Calculated properties

DFT-r2SCAN gives Cu3CaO4 (Cmmm) a formation energy of -1.33 eV per atom.
DFT (LDA) gives SnZn6O8 (Fm-3m) (remark: doubtful: it includes the strain energy of another functional's geometry) a formation energy of -1.60 eV per atom.
DFT (LDA) predicts that Cd2GeAs4 (Pnma) (remark: doubtful: it includes the strain energy of another functional's geometry) has a formation energy of -0.02 eV per atom.
optB88-vdW predicts that a free-standing 2D crystal of Zr2Hf3SSe9 (Cm) (1 monolayer) (remark: doubtful: it includes the strain energy of another functional's geometry) has a formation energy of -1.38 eV per atom.
mBEEF gives Ru2Co3 (C2/m) (remark: doubtful: it includes the strain energy of another functional's geometry) a formation energy of 0.13 eV per atom.
DFT-PBEsol predicts that La2NiAgZn (P21/m) has a formation energy of -0.31 eV per atom.
DFT (LDA) predicts that AgK2Cs3Sb2 (R-3m) (remark: doubtful: it includes the strain energy of another functional's geometry) has a formation energy of -0.46 eV per atom.
DFT-HSE06 gives Al2ScSi (I-4m2) (remark: doubtful: it includes the strain energy of another functional's geometry) a formation energy of -0.41 eV per atom.
DFT-r2SCAN predicts that AgSbH4F2 (I4/mmm) has a formation energy of -0.46 eV per atom.
TPSS gives KCl2 (C2/m) (remark: doubtful: it includes the strain energy of another functional's geometry) a formation energy of -1.35 eV per atom.
TM predicts that Ti2MgC (R-3m) (remark: doubtful: it includes the strain energy of another functional's geometry) has a formation energy of -0.53 eV per atom.
PET-OMat-S (machine-learned potential) predicts that NiCo2B (I-4) has a formation energy of -0.17 eV per atom.
MACE-MPA-0 (machine-learned potential) gives TaZrC2 (Pmmn) a formation energy of -0.81 eV per atom.
PET-OMat-S+D3(BJ) (machine-learned potential) gives KCaBr3 (R-3) a formation energy of -2.21 eV per atom.
PET-OMAD-S (machine-learned potential) gives HgCd5S3TeSe2 (Cm) a formation energy of -0.48 eV per atom.
GAM gives VTaO5 (Pnma) (remark: doubtful: it includes the strain energy of another functional's geometry) a formation energy of -2.25 eV per atom.
LAK gives Be2MgS3 (Cc) (remark: doubtful: it includes the strain energy of another functional's geometry) a formation energy of -1.33 eV per atom.
DFT-r2SCAN predicts that CuMgKSe2 (P2/c) has a formation energy of -1.07 eV per atom.
DFT-r2SCAN predicts that La2Ni2Ga (C2/c) has a formation energy of -0.46 eV per atom.
PBEsol+D3 predicts that Mg2Ge2PSb2As (C2) has a formation energy of -0.12 eV per atom.
r2SCAN+rVV10 predicts that Ni2Si (P4/nmm) has a formation energy of -0.47 eV per atom. Measurements on Ni2Si (anti-PbCl2 type, low-temperature form, Pnma) find a formation enthalpy of -132 kJ/mol, or -0.455 eV/atom (298 K).
DFT-PBEsol predicts that ZrHfLiN3 (C2/m) (remark: doubtful: it relaxed to a cell whose proportions differ from the given one's by over 8%) has a formation energy of -1.63 eV per atom.
MACE-MPA-0 (machine-learned potential) predicts that Co6Si3Ge (Cm) has a formation energy of -0.30 eV per atom.
DFT (LDA) gives a free-standing 2D crystal of HfTe5 (Cm) (1 monolayer) a formation energy of -0.35 eV per atom.